Calculated properties

We ran optB88-vdW//rev-vdW-DF2 on decomposition of Ru(C6H6)* to Ru* + C6H6* on Al-terminated RuAl(100) pre-dosed with 9.3 Al per nm² (slab cell with a surface area of 1.07 nm²) (remark: this method puts whole depositions too far uphill) and found that its reaction energy E_rxn, non-interacting separate adsorbates is 0.61 eV.
When Ir–F bond scission in IrF* to give Ir* and F* on B-modified Ir(111) (23.3 B adatoms per nm²) (slab cell with a surface area of 1.03 nm²) is calculated with rev-vdW-DF2 (remark: this method puts whole depositions too far uphill; the surface itself rearranges; the search may have missed a lower arrangement of the layer), the reaction energy E_rxn, non-interacting separate adsorbates is -1.04 eV.
We ran rev-vdW-DF2 on the reaction Si3H8* → SiH3SiH2* + SiH3* on Si-terminated tetragonal MoSi2(112) precovered with 3.6 (Cp) per nm² (slab cell with a surface area of 1.65 nm²) (remark: not checked against measurements; the layer rearranges into a higher form than its reference, and a lower one may exist; the search may have missed a lower arrangement of the layer) and found that its reaction energy E_rxn, non-interacting separate adsorbates is 0.13 eV.
When the reaction CH2C* → CH2* + C* on Al-terminated D023-ZrAl3(110) is calculated with RPBE//rev-vdW-DF2 (remark: not checked against measurements), the reaction energy E_rxn, non-interacting separate adsorbates is 0.13 eV.
We ran optB88-vdW//rev-vdW-DF2 on the surface reaction HCl(ads) → Cl(ads) + H(ads) on tetragonal WSi2(112) (Si-terminated, N precoverage 7.2 nm⁻²) (slab cell with a surface area of 1.24 nm²) (remark: not checked against measurements; the surface itself rearranges; an adsorbed state may be short-lived) and found that its reaction energy E_rxn, non-interacting separate adsorbates is -1.90 eV.
When the etch step (*Ge)SiH3 + H(g) → *Ge• + SiH4(g) (H• breaking the last Si-Ge back bond, from the Si side) on Ge(111) whose top-layer Ge atoms each carry one H (1.25 nm² slab cell) is calculated with RPBE//r2SCAN+rVV10 (remark: not checked against measurements), the reaction energy from the separated reactants to the separated products is -1.53 eV, the reaction energy to the adsorbed products, referenced to the separated reactants, excluding desorption is -1.45 eV and the energy change on desorption of the gaseous product is -0.08 eV.
We ran RPBE//rev-vdW-DF2 on Cl transfer from adsorbed SiCl3CH3 to the Si/Ti-terminated C54-TiSi2(131) surface (unit cell with a < b < c) to give SiCl2CH3* and Cl* (remark: not checked against measurements) and found that its reaction energy E_rxn, non-interacting separate adsorbates is -1.82 eV.
We ran optB88-vdW//rev-vdW-DF2 on the H-transfer step from adsorbed PH2 to the Pt(111) surface, PH2* → PH* + H* (remark: not checked against measurements) and found that its reaction energy E_rxn, non-interacting separate adsorbates is -0.59 eV.
When the reaction SiHBr* → SiBr* + H* on Si-terminated HfSi(210) (axes b < c < a) is calculated with optB88-vdW//rev-vdW-DF2 (remark: not checked against measurements), the reaction energy E_rxn, non-interacting separate adsorbates is 0.20 eV.
We ran rev-vdW-DF2 on r2SCAN+rVV10 geometries on the reaction Si-OH + H2S → Si-SH + H2O of one molecule with one Si-OH bond in amorphous SiO2 with one OH group to six Si (modelled as Si36O75H6) (at one 1.62 Å bond picked as typical, with the attacked Si bonded to 4 O, and the leaving O to 1 H and 1 Si at an angle of 114° to the bond) (remark: the same calculation in r2SCAN+rVV10 missed its lab check on reaction energies; the glass is a bond-switching model) and found that its reaction energy ΔE (from the isolated molecule and bare glass, byproduct released as gas, negative if favorable) is 0.61 eV.
We ran rev-vdW-DF2 on the reaction CH2* → CH* + H* on Al/Rh-terminated RhAl(110) precovered with 5.9 Al(CH3) per nm² (1.01 nm² cell) (remark: not checked against measurements; an adsorbed state may be short-lived) and found that its reaction energy E_rxn, non-interacting separate adsorbates is 0.57 eV.
We ran rev-vdW-DF2//r2SCAN+rVV10 on the reaction OH* → O* + H* (decomposition of an adsorbed fragment; the group's H moves to a surface N atom that is three or more bonds from its site, and its O atom bonds to a surface Al atom that is two bonds from its site) at two bonded surface atoms (Al-OH and N-H) on AlN(10-10), otherwise clean (A_cell = 1.23 nm²) (remark: not checked against measurements) and found that its ΔE_rxn (product minus reactant energy) is 0.10 eV.
When the etch step (*C)3CH + H2O(g) + H2O(g) → (*C)3C(OH) + H2(g) + H2O(g) (H2O replacing H, with a second H2O as the proton's relay) on diamond(111) with one H on each top C atom (A_cell = 0.88 nm²) is calculated with rev-vdW-DF2//r2SCAN+rVV10 (remark: not checked against measurements), the reaction energy from separated reactants to separated products is 0.79 eV.
When the reaction C2H5* + H* → C2H6(g) (recombinative desorption) at two bonded surface atoms (Ga-C2H5 and As-H) on otherwise bare GaAs(110) (in-plane supercell area 1.35 nm²) is calculated with r2SCAN+rVV10 (remark: not checked against measurements), the ΔE_rxn (separated products) is -0.13 eV, the ΔE(ads. products), pre-desorption reaction energy is -0.39 eV and the ΔE_des of the gaseous product is 0.26 eV.
When the reaction cyclo[C(CCH2)CCHCHCH]* → cyclo[CCCHCHCH]* + CH2C* on Co/Si-terminated CoSi2(110) is calculated with rev-vdW-DF2 (remark: not checked against measurements; the surface itself rearranges), the reaction energy E_rxn, non-interacting separate adsorbates is 0.45 eV.
When the elementary step AlH(CH3)2* → Al(CH3)2* + H* on the Al-terminated (001) surface of θ-phase CuAl2 at a preadsorbed I coverage of 6.8 nm⁻² (slab cell with a surface area of 1.46 nm²) is calculated with r2SCAN+rVV10//rev-vdW-DF2 (remark: this method puts whole depositions too far uphill; the surface itself rearranges; an adsorbed state may be short-lived), the reaction energy E_rxn, non-interacting separate adsorbates is -0.58 eV.